We ran r²SCAN+rVV10 on regular Si–O bond near the interface between amorphous SiO2 and amorphous La2O3 on top of it (2.7 Å into the amorphous SiO2 from interface 1, total charge 0, reaction: among the atoms of Si-O + HF, a step that breaks La-F, La-O, La-O, La-O, La-F, O-Si and O-H and forms La-O, La-O, La-O, La-O, La-H, O-H and Si-F) (remark: one path at one site in one model; may include a change elsewhere in the stack; not checked against measurements) and found that its reaction energy, ΔE is 0.61 eV.
When a Si dangling bond (backed by two N and one O) near the interface of Si2N2O on Si(001) (3.4 Å into the amorphous Si2N2O from interface 2, total charge 0, reaction: Si• + HF → Si-F + H) is calculated with hybrid DFT (HSE06) (remark: one path at one site in one model; the released atom ends up bonded, not free; an end point may not be fully relaxed; the path dips below its start; the reactants have a lower arrangement; not checked against measurements), the reaction energy, ΔE is -1.09 eV.
We ran RPBE on oxygen vacancy (V_O) close to the interface between amorphous Al2O3 and amorphous SiO2 (5.2 Å into the amorphous Al2O3 from interface 1, total charge 0, reaction: among the atoms of the O vacancy + H2, a step that breaks Al-O, Al-H, Al-H, Al-O, Al-H and Al-O and forms Al-O, Al-O, Al-O and Al-H) (remark: one path at one site in one model; the products have a lower arrangement; the end differs between HSE06 and r2SCAN; not checked against measurements) and found that its reaction energy, ΔE is 0.78 eV.
When a Ga dangling bond (backed by three N) near the interface of SiO2 on the polar faces of GaN (0.7 Å into the GaN from interface 1, the Ga face, (0001), of GaN against SiO2, total charge 0, reaction: among the atoms of Ga• + H2S, a step that breaks Ga-O, Ga-O and S-H and forms Ga-H and Ga-S) is calculated with HISS (remark: one path at one site in one model; not checked against measurements), the reaction energy, ΔE is -1.31 eV.
When an intact Si-N bond near the Si3N4/Si interface on the (001) face (1.8 Å into the amorphous Si3N4 from interface 1, total charge 0, reaction: among the atoms of Si-N + H2, a step that breaks H-H and forms Si-H, Si-H and N-H) is calculated with hybrid DFT (HSE06) (remark: one path at one site in one model; not checked against measurements), the reaction energy, ΔE is 0.97 eV.
We ran RPBE on Si dangling-bond defect of the Si_2O≡Si type near the interface of HfSiO4 on Si(001) (0.7 Å into the Si from interface 1, the upper (001) face of Si against HfSiO4, total charge 0, reaction: Si• + H2O → Si-OH + H) (remark: one path at one site in one model; the start was held apart, and is no minimum; the released atom ends up bonded, not free; the path dips below its start; not checked against measurements) and found that its reaction energy, ΔE is -0.44 eV.
We ran hybrid DFT (HSE06) on an intact Si-O bond near the Si4O5N2/Si interface on the (001) face (1.4 Å into the amorphous Si4O5N2 from interface 1, total charge 0, reaction: among the atoms of Si-O + HF, a step that breaks F-H and forms Si-F and O-H) (remark: one path at one site in one model; not checked against measurements) and found that its reaction energy, ΔE is 0.59 eV.
When a Si dangling bond (backed by two Si and one Ge, a centre of the Pb family) near the interface of SiO2 layer on Si0.5Ge0.5(001) strained to match silicon in-plane (0.9 Å into the Si0.5Ge0.5 from interface 1, total charge 0, reaction: Si• + HCl → Si-Cl + H) is calculated with r²SCAN+rVV10 (remark: one path at one site in one model; the released atom ends up bonded, not free; the products have a lower arrangement; not checked against measurements), the reaction energy, ΔE is -0.37 eV.